[r2SCAN] Sn4Ge3Si3 (space group Imm2): enthalpy of formation = 0.11 eV atom⁻¹
[rev-vdW-DF2] Li2ZnAsS4 (space group I-42m) (remark: doubtful: it includes the strain energy of another functional's geometry): enthalpy of formation = -0.77 eV atom⁻¹
[HSE06] Y2ZrAs3 (space group I4/mmm): enthalpy of formation = -1.61 eV atom⁻¹
[HSE06] AlB2-type yttrium diboride (remark: doubtful: it includes the strain energy of another functional's geometry): enthalpy of formation = -0.63 eV atom⁻¹
[r²SCAN-L] FeAu3 (space group Pmmn) (remark: doubtful: it includes the strain energy of another functional's geometry): enthalpy of formation = 0.17 eV atom⁻¹
[PBEsol] Pt3Cu2 intermetallic (space group P-3m1): enthalpy of formation = -0.11 eV atom⁻¹
[PET-OMat-S (machine-learned potential)] LiBaAgVSe4 (space group I-4): enthalpy of formation = -0.98 eV atom⁻¹
[revTPSS] t-lanthanum orthovanadate (remark: doubtful: it includes the strain energy of another functional's geometry): enthalpy of formation = -2.96 eV atom⁻¹
[r2SCAN] SrCu3O4 (space group P4/mmm) (remark: doubtful): enthalpy of formation = -1.30 eV atom⁻¹
[RPA@r²SCAN] barium rhenium hydride Ba2ReH7 (space group Cm) (remark: doubtful: it includes the strain energy of another functional's geometry): enthalpy of formation = -0.42 eV atom⁻¹
[rVV10] A-type yttrium(III) oxide (space group P-3m1): enthalpy of formation = -3.74 eV atom⁻¹ [experiment: Y2O3 (cubic, Ia-3): formation enthalpy = -1905 kJ/mol (298 K)]
[SCAN] WTiSiGe3 (space group C2) (remark: doubtful: it includes the strain energy of another functional's geometry): enthalpy of formation = -0.18 eV atom⁻¹
[r2SCAN] ordered In0.75Ga0.25P (space group Pm): enthalpy of formation = -0.39 eV atom⁻¹
[PET-OMat-S (machine-learned potential)] niobium silicide Nb3Si2 (space group P4/mbm): enthalpy of formation = -0.65 eV atom⁻¹
[PBEsol] copper(I) antimonide (Cu3Sb) (space group I4/mmm): enthalpy of formation = 0.10 eV atom⁻¹ [experiment: Cu3Sb (phase not stated): formation enthalpy = -2.5 kcal/mol (298 K)]
[rev-vdW-DF2] Sr2CaSbBr2Cl (space group P4/mmm): enthalpy of formation = -1.95 eV atom⁻¹